| Compound | Symmetry | Case | Method | Remark | Result |
|---|---|---|---|---|---|
| monoclinic HfO2 | P21/c | Li–Si complex (Li_i–Si_Hf), charge 0, spin 1/2, about C1 symmetry, nucleus: O with 1 Li at 1.90 Å and 3 Hf at 2.12 to 2.21 Å, 2.73 Å from the atom with the most spin | r2SCAN on HSE06 geometries | this charge is never the stable one; in a test radical the isotropic part was over 25% off the all-electron value | isotropic hyperfine interaction with the oxygen-17 nucleus -22.6 MHz; axial component of the ¹⁷O hyperfine tensor, (A∥ − A_iso)/2 -4.47 MHz |
| the gas-phase protolysis TaH2Br3 + H2 → TaH3Br2 + HBr | - | - | ωB97X-D3(BJ) | - | entropy of the singlet transition state relative to the separated reactants at 298 K and 1 bar -103.5 J/(mol K); zero-point vibrational energy contribution to the enthalpy of activation from separated reactants along the singlet path 6.9 kJ mol⁻¹ |
| vitreous InGaZnO4 | - | reaction Zn-O + H2 → Zn-H + H-O of one molecule with one Zn-O bond, one 2.05 Å bond, chosen for its low-lying saddle point, between the attacked Zn (bonded to 4 O) and the leaving O (bonded to 2 Ga and 2 Zn, at 99°, 113° and 126° to the bond) | rev-vdW-DF2 on r2SCAN+rVV10 geometries | the same calculation in r2SCAN+rVV10 missed its lab check on reaction energies; a learned potential made the glass; other bonds change too; the search is unsure in glasses with a metal; reducing the cations instead may be far more favourable | E(product) − E(empty glass) − E(free molecule) 0.51 eV |
| vitreous TiSi2O6 | - | one NO molecule, at one cell's bottleneck, in a ring of 3 Ti, 3 Si and 6 O atoms, centred 2.16 Å from the nearest atom of the undisturbed glass, closest contact N to O 2.32 Å | r2SCAN on r2SCAN+rVV10 geometries | not checked against measurements; a learned potential made the glass; the search can miss sites where the gas takes an electron or reacts | energy barrier for permeation from the gas phase to the highest saddle point on the most favourable path through the glass 0.95 eV; diffusion barrier (highest point on the lowest-barrier path through the glass, relative to the lowest-energy site) 1.11 eV |
| amorphous-phase Ga2O3 | - | O atom (bonded to 3 Ga; to 4 Ga without the defect; 2.36 Å from the defect) at interstitial H (charge -1; as a hydroxyl; nearest metals Ga at 2.3 Å, Ga at 2.3 Å, Ga at 2.4 Å, Ga at 2.5 Å and Ga at 2.9 Å) | HSE06 on r2SCAN geometries | such values missed their lab check; a learned potential made the glass; metals trap two of the electrons; includes a lasting rearrangement of the glass | ¹⁷O C_Q 4.42 MHz |
| normal spinel MgAl2O4 | - | Pd interstitial defect (Pd_i) | HSE06 | a further charge may be stable; a lower state may be missing; this method missed its lab check | q_min (lowest stable charge state) -2 e |
| gas-phase dissociative ionization e⁻ + Hf(NH2)(NMe2)2 → Hf(NH2)(NMe2) + NMe2⁺ (rearranged) + 2 e⁻ | - | - | r2SCAN-D4//ωB97X-D3(BJ) | not checked against measurements | thermochemical threshold at 0 K 10.03 eV |
| amorphous Ga-Zn oxide (Ga:Zn = 2:1) | - | O atom (bonded to 1 Ga and 3 Zn; to 1 Ga and 2 Zn without the defect; 2.77 Å from the defect) at an O vacancy with one H 4.1 Å away (charge -1; as H on metal; the missing O was bonded to 2 Ga and 1 Zn; the metals nearest to the vacant site are Zn at 1.3 Å, Ga at 1.4 Å, Ga at 2.5 Å, Ga at 3.3 Å and Ga at 3.7 Å) | LAK on r2SCAN geometries | such values missed their lab check; a learned potential made the glass; metals trap two of the electrons; includes a lasting rearrangement of the glass | ¹⁷O C_Q 3.82 MHz |
| Fe on Ga's site with added H near the interface of amorphous HfO2 on amorphous InGaZnO4 | - | 2.9 Å into the amorphous InGaZnO4 from interface 1 | HSE06 | one site in one model; one charge is only metastable; the glass itself may hold the carrier; not checked against measurements | (+1/0) charge transition level above the VBM of amorphous InGaZnO4 2.88 eV |
| exchange reaction MoHCl3(g) + SiH4(g) → MoH2Cl2(g) + SiH3Cl(g) | - | - | r2SCAN-D4//ωB97X-D3(BJ) | not checked against measurements | molar reaction enthalpy ΔrH at T = 298 K 61.7 kJ mol⁻¹ |
| conversion of one adsorbed N2H4 to 2 adsorbed NH2 species on the molybdenum (321) surface precovered by NH at an areal density of 12.6 per nm² | - | slab cell with a surface area of 1.11 nm² | RPBE//rev-vdW-DF2 | not checked against measurements | ΔE_rxn (species adsorbed separately) -3.84 eV |
| isolated Hf atom on a single WS2 layer | - | - | HSE06+D3(BJ)//r2SCAN+rVV10 | the same calculation in r2SCAN+rVV10 missed its lab check on metal adatoms; the adatom is metastable, as it's lower once it enters or rearranges the surface; functionals disagree on its spin | adatom binding energy relative to the free atom (negative = bound) -2.080 eV |
| amorphous indium gallium zinc oxide with an atomic ratio of In:Ga:Zn = 3:1:1 | - | In atom (neighbours O at 2.02, 2.08, 2.14 and 2.27 Å; nearest metal In at 3.11 Å; 3.53 Å from the defect) at an O vacancy (charge +2; the missing O was bonded to 2 In and 2 Zn; nearest metals In at 2.0 Å, In at 2.2 Å, Zn at 2.6 Å, Zn at 2.9 Å and Zn at 3.1 Å) | r2SCAN ΔSCF | not checked against measurements; a learned potential made the glass; includes a lasting rearrangement of the glass; without the cell's charged background, about 0.2 eV higher per unit of positive charge | indium 3d core-level binding energy minus its mean value in the film without defects 0.94 eV |
| vitreous GeS2 | - | reaction S-S + NH3 → S-NH2 + H-S of one molecule with one S-S bond, averaged over 3 representative bonds | r2SCAN on r2SCAN+rVV10 geometries | the same calculation in r2SCAN+rVV10 missed its lab check on reaction energies; a learned potential made the glass; many such bonds gave no path; at some sites it includes a lasting rearrangement of the glass | E(product) − E(empty glass) − E(free molecule) 0.61 eV |
| pristine (0001) facet of β-phase Si3N4 | - | W atom (bonded to 4 N, and to 3 N of the surface) of intact adsorbed W(NtBu)2(NMe2)2, surface coverage 0.67 nm⁻² | PBEsol ΔSCF on r2SCAN+rVV10 geometries | not checked against measurements; the surface is metastable, as it has a lower form; partly dissociated, with a bond stretched by over 18%; less sure, as electrons probably drifted into a level that the hole pulls down; less sure for a transition metal in a compound | core-level W 4f7/2 binding-energy shift (relative to W bonded to 4 N in gaseous W(NtBu)2(NMe2)2) 1.84 eV |
| O monovacancy close to the am-SiO2/beta-Ga2O3(-201) heterointerface | - | 3.7 Å into the β-Ga2O3 layer from interface 1, site with 3 gallium neighbours | HSE06 | one site in one model | net magnetic moment (spin only) in charge state +1 1 Bohr magnetons; closest Ga–Ga distance across the vacancy at charge +1 2.91 Å; largest atomic Hirshfeld spin population, on Ga, charge state +1 0.31 Bohr magnetons |
| Pd_6 on clean TiC(100) | - | lowest-energy flat-lying configuration | r2SCAN+rVV10 | - | shortest Pd-Pd bond length in the cluster 2.78 Å; shortest distance to a surface C atom 1.98 Å; Bader charge transfer from the cluster to the support (positive when the cluster loses electrons) -1.09 e; Hirshfeld net spin population N↑ − N↓ of the cluster 0.0 Bohr magnetons; adhesion energy of the cluster to the support, without cluster relaxation energy (positive = attractive) 15.24 eV |
| thermal ALD of Ir on Ir(100) from Ir(hfac)(CO)2, then HCOOH | - | doses: 10 Pa for 2 s then 100 Pa for 10 s, with 5 s purges, hfac: hexafluoroacetylacetonate | a mean-field microkinetic model on r2SCAN+rVV10//rev-vdW-DF2 (worse than guessing on published processes) | this model missed its lab check; the model has no sink for the precursor's carbon, so any that stays limits growth; self-limited growth, with solid C favoured | net Ir atom uptake per ALD cycle at 400 °C 0.81 atoms/nm² |
| oxygen vacancy near the interface between Al2O3 and In-terminated InP(001) | - | 0.1 Å into the amorphous Al2O3 from interface 1, the upper cation-terminated (001) face of InP against Al2O3, total charge +2, reaction: H in the O vacancy + H on a nearby anion → the vacancy + H2 | r2SCAN | one path at one site in one model; not checked against measurements | Ea,rev 0.85 eV |
| a single N adatom on Au(111) | - | - | transition-state theory on r2SCAN+rVV10 | this method missed its lab check on barriers | per-path rate constant for hopping in the lowest-barrier direction at 25 °C 64 s⁻¹; per-path rate constant for hopping in the lowest-barrier direction at 100 °C 11000 s⁻¹; per-path rate constant for hopping in the lowest-barrier direction at 250 °C 4.1e+06 s⁻¹; per-path rate constant for hopping in the lowest-barrier direction at 400 °C 1.1e+08 s⁻¹ |
| a single Ni adatom on bare TaC(100) | - | unreacted with the surface | r2SCAN+rVV10 | this method missed its lab check | E_bind vs. free atom (> 0 if bound) 3.40 eV |
| amorphous indium gallium zinc oxide with an atomic ratio of In:Ga:Zn = 5:1:3 | - | In atom (bonded to 6 O; 3.52 Å from the defect) at an O vacancy holding one H (charge -1; as H on metal; the missing O was bonded to 2 In and 2 Zn; nearest metals In at 1.6 Å, In at 2.0 Å, Zn at 2.1 Å, Zn at 3.2 Å and Zn at 3.5 Å) | LAK on r2SCAN geometries | such values missed their lab check, which had only other elements; a learned potential made the glass; metals trap two of the electrons, and in HSE06 such forms are almost never as stable as charge +1 | ¹¹⁵In quadrupolar coupling constant C_Q -200 MHz |
| CoO (100) surface, no adsorbates | - | reaction Co* + TaCl5(g) → [1 Ta in Co's place, with 3 Cl adsorbed]* + CoCl2(g) at a top Co atom (originally bonded to 5 O), 1.42 nm² slab cell | r2SCAN+rVV10 | not checked against measurements; a structure isn't fully relaxed | conversion reaction energy -2.67 eV |
| amorphous In-Ga-Zn oxide (In:Ga:Zn = 10:1:1) | - | O atom (bonded to 3 In; 3.93 Å from the defect) at interstitial H (charge +1; as a hydroxyl; nearest metals In at 2.5 Å, In at 2.6 Å, In at 2.6 Å, In at 2.7 Å and In at 3.2 Å) | r2SCAN | not checked against measurements; a learned potential made the glass; without the cell's charged background, about 0.2 eV higher per unit of positive charge; with the core hole its sign may differ | initial-state O 1s binding energy relative to the average for oxygen in the defect-free film 0.25 eV; initial-state O 1s core-level shift (CLS) from the same atom's binding energy in the pristine structure 0.19 eV |
| the reaction N2H4* → NH2NH* + H* on Ru(0001) precovered with 2.9 CH2CHCH2 per nm² | - | 1.02 nm² cell | r2SCAN+rVV10//rev-vdW-DF2 | the same calculation in rev-vdW-DF2 missed its lab check on clean surfaces' barriers | activation energy from the adsorbed reactant 0.77 eV; reverse activation barrier from the separately adsorbed products 1.74 eV; change in transition-state energy from the clean surface, with both energies relative to the gas 0.46 eV |
| InAlP2 | P-4m2 | Cr interstitial defect (Cr_i) | r2SCAN with HSE06 band edges | a lower state may be missing; a charge may not be stable; a further charge may be stable | most positive thermodynamically stable charge state 2 e |
| rutile TiO2 | P42/mnm | Mo substitutional on Ti (Mo_Ti), charge 0, spin 1, about C2h symmetry, nucleus: Ti with 6 O at 1.93 to 2.00 Å, 3.59 Å from the atom with the most spin, mean of 2 alike | r2SCAN on HSE06 geometries | hardly checked against measurements for such a metal; in a test radical the isotropic part was over 25% off the all-electron value | ⁴⁷Ti isotropic hyperfine coupling constant -2.31 MHz; dipolar hyperfine constant T for ⁴⁷Ti (A∥ = a_iso + 2T) -0.33 MHz |
| hexagonal GeO2 | - | Al–Al complex (Al_Ge–Al_Ge), charge -1, spin 1/2, about C1 symmetry, nucleus: Ge with 4 O at 1.70 to 1.75 Å, 3.66 Å from the atom with the most spin | r2SCAN on HSE06 geometries | - | ⁷³Ge quadrupolar coupling constant 24.4 MHz; ∫(ρ↑ − ρ↓) dV over the atom's Voronoi cell -0.001 electrons |
| MgZnO2 | Pmc21 | Ar interstitial defect (Ar_i), atomically ordered alloy | DD-RSH-CAM | the carriers may be the host's own; a lower state may be missing; the guest may have taken a host atom's site; the host's gap may be too wide; this method missed its lab check | (+2/0) charge transition level above the VBM 2.67 eV; (+2/0) charge transition level below the CBM 3.06 eV |
| α-quartz SiO2(0001) at a coverage of 9.7 F nm⁻² | - | etch step (*O)2SiF2 + H(g) → (*O)SiHF2 + *O• (H• breaking the Si-O back bond, from the Si side), A_cell = 1.44 nm² | r2SCAN+rVV10 | one edge is a state of the slab's back | pre-reaction highest occupied energy level of the slab with respect to vacuum -9.36 eV; energy of the lowest unoccupied state of the initial slab, referenced to vacuum -2.79 eV |
| aqueous [CeO(C2H5NO2)(H2O)5]²⁺ | - | pentagonal bipyramidal, singlet, ligand bound by 1 carboxyl O, protonated at amine N; ligand, in any protonation state: glycinate | ωB97M-V/SMD//B3LYP-D4 with 12 explicit outer waters | a species may have a lower form | summed IAO partial charge of the outer waters 0.47 e |
| vacant O site near the boundary between a nitrided SiO2 film and the polar faces of the 4H polytype of SiC | - | 2.3 Å into the amorphous SiO2 from interface 1, the Si face, (0001), of 4H-SiC against nitrided SiO2, total charge 0, reaction: among the atoms of Si-Si + HF, a step that breaks Si-Si and F-H and forms Si-H, Si-H and Si-F | r2SCAN+rVV10 | one path at one site in one model; a more direct path may be much lower; not checked against measurements | forward energy barrier 1.59 eV; Ea,rev 1.41 eV |